LDA run on InGa2N3 (P3m1), substitutional lead impurity at the indium site (site 1 of 2), 1 in 6 finished: substitution energy = 2.2 eV
PBE run on (11-20) Cd2AsCl surface (P3m1), 8.8 Å film (remark: doubtful: it includes the strain energy of another functional's geometry) finished: surface energy = 0.1 J/m²
r2SCAN run on CoPt2Ni (Pmmm) finished: density of states within about 0.2 eV of the Fermi level = 0.964 states/eV per atom, mean Fermi velocity = 3.413 10⁵ m/s, spin polarisation near the Fermi level = -66.03 %, largest spin moment on one atom = 2.210 μB
PBE+D3(BJ) run on ordered WSe1.5S0.5 (Cm), ultrathin sheet, 1 layer finished: electron affinity = 3.5 eV